Relaxed structures from a DFT study of an O vacancy holding one H in amorphous In-Ga-Mg oxide (In:Ga:Mg = 1:1:1)

They can include metastable forms and reference structures, such as a clean host or a free molecule. Learned potentials proposed many of the starting structures, and made any amorphous part.

A periodic cell (Ga22HIn22Mg22O87, charge +1), relaxed in HSE06:
154
Lattice="12.4633 0 0 0 12.4633 0 0 0 12.4633" pbc="T T T"
O 10.77 9.86 0.047
Ga 2.936 4.167 0.055
Mg 9.203 3.792 0.182
In 3.837 11.265 0.217
O 8.434 0.775 0.654
H 2.565 9.901 0.698
Ga 11.725 0.876 0.819
O 0.578 11.815 0.765
Mg 6.85 9.284 0.968
O 10.699 2.592 1.1
O 0.241 5.38 1.119
Mg 8.58 7.114 1.063
O 0.443 8.169 1.247
O 5.062 9.872 1.204
O 0.694 1.903 1.429
O 3.321 0.023 1.75
O 5.814 1.518 1.714
O 6.08 4.806 1.742
Mg 2.028 6.247 1.669
O 2.766 4.377 1.85
O 3.853 7.423 1.949
Mg 10.049 9.853 1.948
In 0.821 10.102 1.949
Ga 9.371 1.609 2.123
O 8.024 10.433 2.108
In 7.109 12.327 2.072
O 10.647 0.173 2.244
Ga 1.651 0.584 2.205
In 12.373 3.652 2.218
O 9.984 7.834 2.187
O 8.603 3.388 2.276
O 7.066 7.865 2.258
Mg 11.838 6.83 2.35
Ga 4.117 9.156 2.625
In 5.575 6.474 2.748
In 6.603 3.128 2.899
O 11.074 5.029 3.171
O 11.504 10.124 3.226
O 2.45 9.51 3.317
In 4.323 0.828 3.395
O 8.181 1.019 3.481
O 1.197 6.598 3.489
O 0.895 11.906 3.494
O 2.421 1.686 3.63
Mg 2.834 3.754 3.664
In 7.234 9.388 3.802
O 5.846 12.007 3.798
Ga 11.466 11.999 3.795
O 4.844 2.777 4.005
In 9.378 4.252 4.04
Ga 9.647 7.386 3.968
O 8.424 6.096 4.069
O 5.192 9.202 4.143
O 0.786 3.726 4.194
Ga 1.921 7.977 4.391
O 11.336 7.338 4.601
O 11.589 1.272 4.684
O 5.583 6.458 4.739
O 9.031 8.946 4.816
Mg 1.838 10.893 4.849
O 7.492 3.63 4.925
In 12.252 5.442 5.001
Mg 7.238 0.338 5.116
In 1.004 1.875 5.181
Mg 11.503 9.232 5.16
Mg 7.074 5.541 5.338
O 0.976 9.249 5.397
Mg 5.177 10.746 5.445
O 10.528 11.377 5.403
O 3.498 11.742 5.366
O 3.204 4.476 5.494
O 7.313 10.819 5.526
O 3.039 7.582 5.742
O 10.405 4.48 5.882
Mg 4.953 7.855 5.906
Ga 9.056 10.458 5.951
Mg 10.369 0.854 6.101
In 4.373 2.9 6.053
O 5.791 1.208 6.458
O 8.487 0.952 6.563
O 2.574 1.887 6.591
O 0.986 12.088 6.675
In 7.425 2.753 6.834
Ga 2.791 0.058 6.863
O 0.667 5.824 6.863
In 2.928 5.822 6.968
O 5.285 9.487 7
O 7.784 5.719 7.082
O 11.573 8.935 7.22
Ga 9.44 4.998 7.358
In 1.163 8.688 7.401
O 5.629 3.752 7.451
O 5.079 6.823 7.835
O 9.035 10.4 7.787
O 10.869 0.907 7.96
Mg 6.884 10.025 7.972
Ga 5.666 0.647 8.24
Ga 12.373 12.353 8.236
O 8.842 3.445 8.258
O 2.471 7.362 8.319
O 3.942 12.393 8.306
Mg 8.873 0.083 8.424
Ga 12.236 5.359 8.402
O 10.473 5.924 8.526
Ga 6.567 5.952 8.459
O 2.361 9.978 8.495
Mg 4.228 8.648 8.552
Ga 10.633 9.655 8.576
O 6.913 11.871 8.643
O 12.239 3.521 8.705
O 2.961 4.611 8.946
Mg 10.517 2.574 9.2
O 1.119 0.791 9.316
O 11.645 11.033 9.31
In 4.709 3.529 9.473
O 6.069 1.876 9.579
In 1.535 2.946 9.568
O 7.752 6.97 9.567
Ga 2.842 0.297 9.764
O 6.182 9.445 9.824
Mg 7.738 2.99 9.935
O 6.395 4.712 9.862
O 8.993 1.414 9.982
O 0.449 6.041 9.979
O 10.011 8.657 9.966
O 3.333 2.011 10.087
In 2.468 6.396 10.133
Ga 2.191 9.69 10.292
In 9.581 6.301 10.451
Mg 6.62 11.272 10.489
O 3.432 8.366 10.639
Ga 6.814 7.998 10.732
O 10.341 4.163 10.936
O 2.772 11.37 10.913
O 8.531 11.252 10.978
O 0.577 9.411 11.069
Ga 9.367 9.672 11.315
Mg 12.14 11.194 11.356
Ga 9.259 0.43 11.499
O 1.424 3.7 11.514
In 12.152 4.976 11.638
O 11.079 0.37 11.653
O 4.612 3.633 11.825
O 5.547 12.217 11.833
O 7.42 3.108 11.883
O 10.994 6.86 11.891
O 5.787 7.061 11.924
In 5.801 1.812 12.078
In 6.406 5.015 12.079
O 2.869 6.052 12.134
Ga 11.97 8.362 12.122
O 8.049 8.614 12.084
O 8.443 5.66 12.293
Mg 4.019 7.65 12.391
